Relaxed structures from a DFT study of HCOOH adsorbed on Ir(111) precovered with 1.2 (EtCp) per nm²

They can include metastable forms and reference structures, such as a clean host or a free molecule. Learned potentials proposed many of the starting structures, and made any amorphous part.

A slab (C15H20Ir150O2), relaxed in rev-vdW-DF2 with the first 100 atoms held:
187
Lattice="13.643 0 0 -6.8215 11.8152 0 0 0 30" pbc="T T F"
Ir 1.364 0.788 6
Ir 4.093 0.788 6
Ir 6.821 0.788 6
Ir 9.55 0.788 6
Ir 12.279 0.788 6
Ir 0 3.151 6
Ir 2.729 3.151 6
Ir 5.457 3.151 6
Ir 8.186 3.151 6
Ir 10.914 3.151 6
Ir -1.364 5.514 6
Ir 1.364 5.514 6
Ir 4.093 5.514 6
Ir 6.822 5.514 6
Ir 9.55 5.514 6
Ir -2.729 7.877 6
Ir 0 7.877 6
Ir 2.729 7.877 6
Ir 5.457 7.877 6
Ir 8.186 7.877 6
Ir -4.093 10.24 6
Ir -1.364 10.24 6
Ir 1.364 10.24 6
Ir 4.093 10.24 6
Ir 6.822 10.24 6
Ir 0 0 8.228
Ir 2.729 0 8.228
Ir 5.457 0 8.228
Ir 8.186 0 8.228
Ir 10.914 0 8.228
Ir -1.364 2.363 8.228
Ir 1.364 2.363 8.228
Ir 4.093 2.363 8.228
Ir 6.822 2.363 8.228
Ir 9.55 2.363 8.228
Ir -2.729 4.726 8.228
Ir 0 4.726 8.228
Ir 2.729 4.726 8.228
Ir 5.457 4.726 8.228
Ir 8.186 4.726 8.228
Ir -4.093 7.089 8.228
Ir -1.364 7.089 8.228
Ir 1.364 7.089 8.228
Ir 4.093 7.089 8.228
Ir 6.821 7.089 8.228
Ir -5.457 9.452 8.228
Ir -2.729 9.452 8.228
Ir 0 9.452 8.228
Ir 2.729 9.452 8.228
Ir 5.457 9.452 8.228
Ir 0 1.575 10.456
Ir 2.729 1.575 10.456
Ir 5.457 1.575 10.456
Ir 8.186 1.575 10.456
Ir 10.914 1.575 10.456
Ir -1.364 3.938 10.456
Ir 1.364 3.938 10.456
Ir 4.093 3.938 10.456
Ir 6.822 3.938 10.456
Ir 9.55 3.938 10.456
Ir -2.729 6.301 10.456
Ir 0 6.301 10.456
Ir 2.729 6.301 10.456
Ir 5.457 6.301 10.456
Ir 8.186 6.301 10.456
Ir -4.093 8.665 10.456
Ir -1.364 8.665 10.456
Ir 1.364 8.665 10.456
Ir 4.093 8.665 10.456
Ir 6.821 8.665 10.456
Ir -5.457 11.027 10.456
Ir -2.729 11.027 10.456
Ir 0 11.027 10.456
Ir 2.729 11.027 10.456
Ir 5.457 11.027 10.456
Ir 1.364 0.788 12.684
Ir 4.093 0.788 12.684
Ir 6.821 0.788 12.684
Ir 9.55 0.788 12.684
Ir 12.279 0.788 12.684
Ir 0 3.151 12.684
Ir 2.729 3.151 12.684
Ir 5.457 3.151 12.684
Ir 8.186 3.151 12.684
Ir 10.914 3.151 12.684
Ir -1.364 5.514 12.684
Ir 1.364 5.514 12.684
Ir 4.093 5.514 12.684
Ir 6.822 5.514 12.684
Ir 9.55 5.514 12.684
Ir -2.729 7.877 12.684
Ir 0 7.877 12.684
Ir 2.729 7.877 12.684
Ir 5.457 7.877 12.684
Ir 8.186 7.877 12.684
Ir -4.093 10.24 12.684
Ir -1.364 10.24 12.684
Ir 1.364 10.24 12.684
Ir 4.093 10.24 12.684
Ir 6.822 10.24 12.684
Ir 0.008 0.003 14.901
Ir 2.732 0.003 14.919
Ir 8.188 0.012 14.905
Ir 10.918 0.026 14.921
Ir 1.379 2.358 14.918
Ir 4.084 2.35 14.911
Ir 6.826 2.358 14.909
Ir 9.554 2.363 14.915
Ir 12.267 2.354 14.912
Ir -0.006 4.72 14.899
Ir 2.734 4.719 14.887
Ir 5.465 4.718 14.896
Ir 8.2 4.731 14.934
Ir 10.902 4.71 14.906
Ir -1.367 7.09 14.892
Ir 1.366 7.09 14.887
Ir 4.097 7.09 14.886
Ir 6.835 7.085 14.921
Ir 9.545 7.081 14.914
Ir -5.447 9.462 14.9
Ir -2.725 9.478 14.919
Ir -0.001 9.46 14.889
Ir 2.73 9.458 14.895
Ir 5.459 9.457 14.888
Ir -1.378 11.812 14.909
Ir 8.171 1.543 17.148
Ir -0.012 1.586 17.052
Ir 5.48 1.588 17.053
Ir 6.775 3.949 17.061
Ir -1.328 3.963 17.055
Ir 1.369 3.969 17.072
Ir 4.09 3.972 17.075
Ir -2.702 6.317 17.066
Ir 0.005 6.306 17.081
Ir 2.728 6.307 17.076
Ir 5.431 6.301 17.082
Ir -4.082 8.645 17.053
Ir -1.34 8.651 17.073
Ir 1.369 8.655 17.077
Ir 4.087 8.656 17.073
Ir 6.8 8.681 17.076
Ir 0.011 11.004 17.072
Ir 2.724 10.982 17.062
Ir 5.465 11.01 17.069
Ir 9.553 3.947 17.232
Ir 8.173 6.325 17.16
Ir -5.473 11.006 17.154
Ir 10.934 1.543 17.318
Ir 2.72 1.609 17.259
Ir -2.708 10.999 17.32
H 6.307 7.591 19.101
C 8.687 1.831 19.191
C 8.823 3.314 19.239
C -4.962 11.328 19.196
C 4.187 0.048 19.337
C 2.026 0.998 19.257
C 3.425 1.326 19.305
C 10.087 1.294 19.349
C 10.999 2.412 19.337
C 10.212 3.675 19.297
C -3.57 10.766 19.347
O 8.355 6.317 19.386
H 5.434 11.208 19.479
H 1.24 1.649 19.644
H 8.014 3.948 19.598
H -3.903 8.658 19.562
H -1.373 8.91 19.551
H 2.909 11.009 19.63
H 3.827 2.245 19.734
H 10.589 4.605 19.724
H 7.916 1.379 19.83
H 11.996 2.385 19.779
H -5.736 10.887 19.84
H -1.638 11.81 19.779
C 10.276 0.018 20.136
O 6.54 7.507 20.103
C -3.401 9.478 20.119
C 7.641 6.828 20.259
C 4.884 11.404 20.423
C -1.979 9.064 20.465
H 12.263 0.359 20.98
H -1.976 8.114 21.019
H 4.9 10.472 21.006
H 9.742 0.174 21.096
H -3.985 9.604 21.054
H -1.468 9.822 21.078
H 7.932 6.724 21.32

A slab (C15H20Ir150O2), relaxed in rev-vdW-DF2 with the first 100 atoms held:
187
Lattice="13.643 0 0 -6.8215 11.8152 0 0 0 30" pbc="T T F"
Ir 1.364 0.788 6
Ir 4.093 0.788 6
Ir 6.821 0.788 6
Ir 9.55 0.788 6
Ir 12.279 0.788 6
Ir 0 3.151 6
Ir 2.729 3.151 6
Ir 5.457 3.151 6
Ir 8.186 3.151 6
Ir 10.914 3.151 6
Ir -1.364 5.514 6
Ir 1.364 5.514 6
Ir 4.093 5.514 6
Ir 6.822 5.514 6
Ir 9.55 5.514 6
Ir -2.729 7.877 6
Ir 0 7.877 6
Ir 2.729 7.877 6
Ir 5.457 7.877 6
Ir 8.186 7.877 6
Ir -4.093 10.24 6
Ir -1.364 10.24 6
Ir 1.364 10.24 6
Ir 4.093 10.24 6
Ir 6.822 10.24 6
Ir 0 0 8.228
Ir 2.729 0 8.228
Ir 5.457 0 8.228
Ir 8.186 0 8.228
Ir 10.914 0 8.228
Ir -1.364 2.363 8.228
Ir 1.364 2.363 8.228
Ir 4.093 2.363 8.228
Ir 6.822 2.363 8.228
Ir 9.55 2.363 8.228
Ir -2.729 4.726 8.228
Ir 0 4.726 8.228
Ir 2.729 4.726 8.228
Ir 5.457 4.726 8.228
Ir 8.186 4.726 8.228
Ir -4.093 7.089 8.228
Ir -1.364 7.089 8.228
Ir 1.364 7.089 8.228
Ir 4.093 7.089 8.228
Ir 6.821 7.089 8.228
Ir -5.457 9.452 8.228
Ir -2.729 9.452 8.228
Ir 0 9.452 8.228
Ir 2.729 9.452 8.228
Ir 5.457 9.452 8.228
Ir 0 1.575 10.456
Ir 2.729 1.575 10.456
Ir 5.457 1.575 10.456
Ir 8.186 1.575 10.456
Ir 10.914 1.575 10.456
Ir -1.364 3.938 10.456
Ir 1.364 3.938 10.456
Ir 4.093 3.938 10.456
Ir 6.822 3.938 10.456
Ir 9.55 3.938 10.456
Ir -2.729 6.301 10.456
Ir 0 6.301 10.456
Ir 2.729 6.301 10.456
Ir 5.457 6.301 10.456
Ir 8.186 6.301 10.456
Ir -4.093 8.665 10.456
Ir -1.364 8.665 10.456
Ir 1.364 8.665 10.456
Ir 4.093 8.665 10.456
Ir 6.821 8.665 10.456
Ir -5.457 11.027 10.456
Ir -2.729 11.027 10.456
Ir 0 11.027 10.456
Ir 2.729 11.027 10.456
Ir 5.457 11.027 10.456
Ir 1.364 0.788 12.684
Ir 4.093 0.788 12.684
Ir 6.821 0.788 12.684
Ir 9.55 0.788 12.684
Ir 12.279 0.788 12.684
Ir 0 3.151 12.684
Ir 2.729 3.151 12.684
Ir 5.457 3.151 12.684
Ir 8.186 3.151 12.684
Ir 10.914 3.151 12.684
Ir -1.364 5.514 12.684
Ir 1.364 5.514 12.684
Ir 4.093 5.514 12.684
Ir 6.822 5.514 12.684
Ir 9.55 5.514 12.684
Ir -2.729 7.877 12.684
Ir 0 7.877 12.684
Ir 2.729 7.877 12.684
Ir 5.457 7.877 12.684
Ir 8.186 7.877 12.684
Ir -4.093 10.24 12.684
Ir -1.364 10.24 12.684
Ir 1.364 10.24 12.684
Ir 4.093 10.24 12.684
Ir 6.822 10.24 12.684
Ir 8.183 -0.001 14.891
Ir 10.918 0.007 14.895
Ir -1.363 2.378 14.914
Ir 1.365 2.354 14.903
Ir 4.086 2.352 14.903
Ir 6.825 2.362 14.894
Ir 9.557 2.378 14.902
Ir -2.726 4.72 14.919
Ir -0.01 4.71 14.91
Ir 2.727 4.719 14.889
Ir 5.461 4.722 14.897
Ir 8.208 4.712 14.917
Ir -4.084 7.086 14.908
Ir -1.37 7.082 14.905
Ir 1.359 7.094 14.917
Ir 4.092 7.086 14.887
Ir 6.829 7.088 14.895
Ir 0.001 9.446 14.912
Ir 2.716 9.443 14.918
Ir -5.451 9.466 14.909
Ir -2.733 9.467 14.905
Ir 5.464 9.455 14.882
Ir -6.81 11.805 14.918
Ir -4.092 11.81 14.921
Ir -1.386 11.801 14.92
Ir 10.905 1.536 17.052
Ir -0.011 1.579 17.051
Ir 5.487 1.595 17.056
Ir 8.176 1.563 17.074
Ir 1.388 3.943 17.071
Ir 6.805 3.933 17.074
Ir 4.096 3.953 17.083
Ir 0.025 6.308 17.056
Ir 2.748 6.287 17.071
Ir 5.448 6.306 17.08
Ir 8.154 6.319 17.056
Ir -4.093 8.639 17.05
Ir 6.792 8.649 17.072
Ir -1.362 8.661 17.065
Ir 4.113 8.653 17.076
Ir 0.017 11.033 17.072
Ir 2.732 11.045 17.083
Ir 5.436 11.013 17.072
Ir 2.737 1.601 17.154
Ir -2.738 6.326 17.157
Ir 1.371 8.661 17.165
Ir -1.335 3.931 17.259
Ir 9.515 3.939 17.311
Ir -5.487 11.017 17.26
Ir -2.692 11.032 17.319
H 3.213 9.808 19.105
C 2.708 0.999 19.197
C -2.717 5.721 19.198
C 1.513 0.101 19.259
C 10.23 3.437 19.332
C -1.926 3.462 19.303
C -1.512 4.838 19.258
C 9.744 4.794 19.348
C -4.88 10.545 19.305
C -3.391 10.538 19.338
C 3.899 0.087 19.35
O 1.18 8.513 19.359
H 7.004 3.877 19.503
H -0.183 11.025 19.501
H 5.512 1.481 19.614
H -0.556 5.2 19.642
H 8.108 6.161 19.625
H 0.554 0.446 19.65
H -1.335 2.654 19.737
H -5.467 9.732 19.733
H 2.695 1.893 19.834
H 9.69 2.594 19.766
H -2.712 6.61 19.843
H -2.842 9.705 19.781
C 5.086 0.597 20.134
C 8.55 5.28 20.136
O 3.009 9.664 20.103
C 1.916 8.967 20.245
C 7.462 4.261 20.438
C -0.632 11.411 20.438
H 6.994 0.073 21.018
H 7.851 3.394 20.995
H 6.655 4.719 21.028
H -1.008 10.546 21.008
H 4.675 0.99 21.085
H 8.957 5.67 21.091
H 1.659 8.784 21.302

A slab (C15H20Ir150O2), relaxed in rev-vdW-DF2 with the first 100 atoms held:
187
Lattice="13.643 0 0 -6.8215 11.8152 0 0 0 30" pbc="T T F"
Ir 1.364 0.788 6
Ir 4.093 0.788 6
Ir 6.821 0.788 6
Ir 9.55 0.788 6
Ir 12.279 0.788 6
Ir 0 3.151 6
Ir 2.729 3.151 6
Ir 5.457 3.151 6
Ir 8.186 3.151 6
Ir 10.914 3.151 6
Ir -1.364 5.514 6
Ir 1.364 5.514 6
Ir 4.093 5.514 6
Ir 6.822 5.514 6
Ir 9.55 5.514 6
Ir -2.729 7.877 6
Ir 0 7.877 6
Ir 2.729 7.877 6
Ir 5.457 7.877 6
Ir 8.186 7.877 6
Ir -4.093 10.24 6
Ir -1.364 10.24 6
Ir 1.364 10.24 6
Ir 4.093 10.24 6
Ir 6.822 10.24 6
Ir 0 0 8.228
Ir 2.729 0 8.228
Ir 5.457 0 8.228
Ir 8.186 0 8.228
Ir 10.914 0 8.228
Ir -1.364 2.363 8.228
Ir 1.364 2.363 8.228
Ir 4.093 2.363 8.228
Ir 6.822 2.363 8.228
Ir 9.55 2.363 8.228
Ir -2.729 4.726 8.228
Ir 0 4.726 8.228
Ir 2.729 4.726 8.228
Ir 5.457 4.726 8.228
Ir 8.186 4.726 8.228
Ir -4.093 7.089 8.228
Ir -1.364 7.089 8.228
Ir 1.364 7.089 8.228
Ir 4.093 7.089 8.228
Ir 6.821 7.089 8.228
Ir -5.457 9.452 8.228
Ir -2.729 9.452 8.228
Ir 0 9.452 8.228
Ir 2.729 9.452 8.228
Ir 5.457 9.452 8.228
Ir 0 1.575 10.456
Ir 2.729 1.575 10.456
Ir 5.457 1.575 10.456
Ir 8.186 1.575 10.456
Ir 10.914 1.575 10.456
Ir -1.364 3.938 10.456
Ir 1.364 3.938 10.456
Ir 4.093 3.938 10.456
Ir 6.822 3.938 10.456
Ir 9.55 3.938 10.456
Ir -2.729 6.301 10.456
Ir 0 6.301 10.456
Ir 2.729 6.301 10.456
Ir 5.457 6.301 10.456
Ir 8.186 6.301 10.456
Ir -4.093 8.665 10.456
Ir -1.364 8.665 10.456
Ir 1.364 8.665 10.456
Ir 4.093 8.665 10.456
Ir 6.821 8.665 10.456
Ir -5.457 11.027 10.456
Ir -2.729 11.027 10.456
Ir 0 11.027 10.456
Ir 2.729 11.027 10.456
Ir 5.457 11.027 10.456
Ir 1.364 0.788 12.684
Ir 4.093 0.788 12.684
Ir 6.821 0.788 12.684
Ir 9.55 0.788 12.684
Ir 12.279 0.788 12.684
Ir 0 3.151 12.684
Ir 2.729 3.151 12.684
Ir 5.457 3.151 12.684
Ir 8.186 3.151 12.684
Ir 10.914 3.151 12.684
Ir -1.364 5.514 12.684
Ir 1.364 5.514 12.684
Ir 4.093 5.514 12.684
Ir 6.822 5.514 12.684
Ir 9.55 5.514 12.684
Ir -2.729 7.877 12.684
Ir 0 7.877 12.684
Ir 2.729 7.877 12.684
Ir 5.457 7.877 12.684
Ir 8.186 7.877 12.684
Ir -4.093 10.24 12.684
Ir -1.364 10.24 12.684
Ir 1.364 10.24 12.684
Ir 4.093 10.24 12.684
Ir 6.822 10.24 12.684
Ir -0.003 0.007 14.901
Ir 2.73 0.003 14.897
Ir 8.19 0 14.916
Ir -1.365 2.376 14.914
Ir 1.363 2.38 14.905
Ir 4.093 2.362 14.894
Ir 6.843 2.352 14.916
Ir 9.545 2.352 14.902
Ir -2.717 4.714 14.916
Ir 0 4.723 14.918
Ir 2.711 4.712 14.917
Ir 5.458 4.722 14.892
Ir 8.189 4.728 14.913
Ir -1.353 7.084 14.9
Ir 1.358 7.084 14.908
Ir 4.088 7.09 14.891
Ir 6.837 7.08 14.921
Ir 9.55 7.082 14.915
Ir -5.453 9.449 14.888
Ir -2.718 9.45 14.892
Ir 0.009 9.457 14.905
Ir 2.732 9.469 14.919
Ir 5.451 9.451 14.883
Ir -1.351 11.811 14.906
Ir 4.078 11.809 14.91
Ir 10.927 1.578 17.048
Ir 0.006 1.533 17.051
Ir 2.745 1.565 17.073
Ir 5.422 1.591 17.058
Ir 4.109 3.933 17.075
Ir 6.805 3.949 17.077
Ir 9.541 3.942 17.065
Ir -2.745 6.323 17.052
Ir 2.764 6.32 17.056
Ir 5.443 6.296 17.08
Ir 1.368 8.639 17.063
Ir -4.087 8.685 17.073
Ir -1.378 8.666 17.076
Ir 4.116 8.656 17.076
Ir 6.823 8.687 17.076
Ir -5.458 11.023 17.082
Ir -2.743 11.025 17.078
Ir -0.028 11.01 17.149
Ir 5.483 11.01 17.07
Ir 0.006 6.329 17.159
Ir 8.18 6.309 17.163
Ir 8.17 1.598 17.269
Ir -1.392 3.937 17.257
Ir 1.395 3.939 17.3
Ir 2.745 11.002 17.272
H 6.289 7.339 19.108
C -0.005 5.719 19.201
C 0.46 11.281 19.212
C 7.488 0.956 19.259
C 8.891 1.266 19.313
C 0.697 3.436 19.323
C -0.79 3.457 19.305
C -1.208 4.833 19.264
C 1.179 4.795 19.328
C 1.858 10.726 19.261
C 2.82 11.793 19.313
O 8.407 6.189 19.364
H -2.164 5.191 19.649
H 6.711 1.611 19.66
H -1.377 2.646 19.738
H 2.79 6.185 19.656
H 2.047 9.728 19.665
H 9.302 2.172 19.761
H 1.25 2.603 19.762
H -0.01 6.612 19.839
H 3.814 11.703 19.753
H 3.218 4.493 19.923
H -0.655 9.614 19.981
H -1.538 11.138 19.992
C 2.413 5.231 20.077
O 6.51 7.226 20.106
C 7.65 6.609 20.25
C -0.547 10.693 20.19
H 7.93 6.469 21.307
C 2.128 5.405 21.576
C -0.147 10.915 21.654
H 1.357 6.169 21.754
H 6.757 0.172 21.889
H 0.824 10.448 21.881
H 1.78 4.462 22.023
H 3.041 5.718 22.104
H -0.896 10.48 22.332

A slab (C15H20Ir150O2), relaxed in rev-vdW-DF2 with the first 100 atoms held:
187
Lattice="13.643 0 0 -6.8215 11.8152 0 0 0 30" pbc="T T F"
Ir 1.364 0.788 6
Ir 4.093 0.788 6
Ir 6.821 0.788 6
Ir 9.55 0.788 6
Ir 12.279 0.788 6
Ir 0 3.151 6
Ir 2.729 3.151 6
Ir 5.457 3.151 6
Ir 8.186 3.151 6
Ir 10.914 3.151 6
Ir -1.364 5.514 6
Ir 1.364 5.514 6
Ir 4.093 5.514 6
Ir 6.822 5.514 6
Ir 9.55 5.514 6
Ir -2.729 7.877 6
Ir 0 7.877 6
Ir 2.729 7.877 6
Ir 5.457 7.877 6
Ir 8.186 7.877 6
Ir -4.093 10.24 6
Ir -1.364 10.24 6
Ir 1.364 10.24 6
Ir 4.093 10.24 6
Ir 6.822 10.24 6
Ir 0 0 8.228
Ir 2.729 0 8.228
Ir 5.457 0 8.228
Ir 8.186 0 8.228
Ir 10.914 0 8.228
Ir -1.364 2.363 8.228
Ir 1.364 2.363 8.228
Ir 4.093 2.363 8.228
Ir 6.822 2.363 8.228
Ir 9.55 2.363 8.228
Ir -2.729 4.726 8.228
Ir 0 4.726 8.228
Ir 2.729 4.726 8.228
Ir 5.457 4.726 8.228
Ir 8.186 4.726 8.228
Ir -4.093 7.089 8.228
Ir -1.364 7.089 8.228
Ir 1.364 7.089 8.228
Ir 4.093 7.089 8.228
Ir 6.821 7.089 8.228
Ir -5.457 9.452 8.228
Ir -2.729 9.452 8.228
Ir 0 9.452 8.228
Ir 2.729 9.452 8.228
Ir 5.457 9.452 8.228
Ir 0 1.575 10.456
Ir 2.729 1.575 10.456
Ir 5.457 1.575 10.456
Ir 8.186 1.575 10.456
Ir 10.914 1.575 10.456
Ir -1.364 3.938 10.456
Ir 1.364 3.938 10.456
Ir 4.093 3.938 10.456
Ir 6.822 3.938 10.456
Ir 9.55 3.938 10.456
Ir -2.729 6.301 10.456
Ir 0 6.301 10.456
Ir 2.729 6.301 10.456
Ir 5.457 6.301 10.456
Ir 8.186 6.301 10.456
Ir -4.093 8.665 10.456
Ir -1.364 8.665 10.456
Ir 1.364 8.665 10.456
Ir 4.093 8.665 10.456
Ir 6.821 8.665 10.456
Ir -5.457 11.027 10.456
Ir -2.729 11.027 10.456
Ir 0 11.027 10.456
Ir 2.729 11.027 10.456
Ir 5.457 11.027 10.456
Ir 1.364 0.788 12.684
Ir 4.093 0.788 12.684
Ir 6.821 0.788 12.684
Ir 9.55 0.788 12.684
Ir 12.279 0.788 12.684
Ir 0 3.151 12.684
Ir 2.729 3.151 12.684
Ir 5.457 3.151 12.684
Ir 8.186 3.151 12.684
Ir 10.914 3.151 12.684
Ir -1.364 5.514 12.684
Ir 1.364 5.514 12.684
Ir 4.093 5.514 12.684
Ir 6.822 5.514 12.684
Ir 9.55 5.514 12.684
Ir -2.729 7.877 12.684
Ir 0 7.877 12.684
Ir 2.729 7.877 12.684
Ir 5.457 7.877 12.684
Ir 8.186 7.877 12.684
Ir -4.093 10.24 12.684
Ir -1.364 10.24 12.684
Ir 1.364 10.24 12.684
Ir 4.093 10.24 12.684
Ir 6.822 10.24 12.684
Ir 5.464 0.002 14.919
Ir 6.814 2.349 14.902
Ir -1.357 2.368 14.891
Ir 1.365 2.371 14.913
Ir 4.109 2.358 14.908
Ir 9.551 2.361 14.899
Ir -2.719 4.723 14.888
Ir -0.001 4.724 14.892
Ir 2.713 4.715 14.929
Ir 5.456 4.724 14.89
Ir 8.188 4.726 14.898
Ir -4.094 7.094 14.886
Ir -1.36 7.09 14.907
Ir 1.355 7.085 14.925
Ir 4.093 7.097 14.896
Ir 6.821 7.113 14.919
Ir 8.172 9.447 14.9
Ir -2.728 9.465 14.9
Ir 0.005 9.477 14.922
Ir 2.735 9.454 14.899
Ir 5.459 9.455 14.919
Ir -4.09 11.809 14.903
Ir 1.355 11.808 14.912
Ir 4.11 11.814 14.921
Ir 6.812 11.804 14.904
Ir 2.712 1.572 17.049
Ir -5.435 11.035 17.047
Ir -0.005 1.567 17.053
Ir 8.221 1.601 17.052
Ir 10.917 1.608 17.078
Ir 1.386 3.906 17.134
Ir 9.564 3.94 17.083
Ir 4.111 3.956 17.072
Ir 6.834 3.955 17.072
Ir -2.755 6.301 17.061
Ir -0.012 6.332 17.098
Ir 2.738 6.299 17.083
Ir 5.455 6.264 17.055
Ir 8.203 6.292 17.072
Ir -4.087 8.644 17.068
Ir -1.382 8.644 17.055
Ir 1.385 8.667 17.075
Ir 2.716 11.043 17.054
Ir -1.351 3.958 17.207
Ir 4.078 8.641 17.156
Ir -2.749 11.006 17.158
Ir 5.454 1.604 17.255
Ir 6.836 8.629 17.316
Ir 0.016 11.001 17.322
Ir 5.446 11.05 17.261
O 0.776 3.788 19.135
C -0.461 4.297 19.09
O -0.321 5.827 19.221
C 4.589 8.965 19.198
C -2.236 11.33 19.197
C 6.911 0.048 19.34
C 4.751 1 19.258
C 6.149 1.326 19.307
C 5.977 8.394 19.349
C 6.92 9.484 19.335
C 4.765 10.45 19.259
C 6.167 10.768 19.306
C -0.845 10.765 19.351
H 8.131 6.468 19.515
H 1.295 8.815 19.508
H 3.962 1.65 19.64
H 0.566 5.933 19.634
H 5.591 6.296 19.609
H -1.228 8.665 19.621
H 6.555 2.244 19.733
H 3.984 11.105 19.65
H 6.577 11.684 19.734
H 7.907 0.002 19.784
H 3.815 8.529 19.844
H 7.917 9.425 19.775
H -3.011 10.892 19.841
H -1.104 3.996 19.937
C 6.137 7.111 20.13
C -0.682 9.484 20.135
C 7.557 6.666 20.443
C 0.741 9.043 20.443
H 7.551 5.734 21.026
H 8.111 7.427 21.015
H 1.306 9.817 20.985
H 5.586 7.266 21.08
H 0.735 8.133 21.061
H -1.226 9.642 21.088
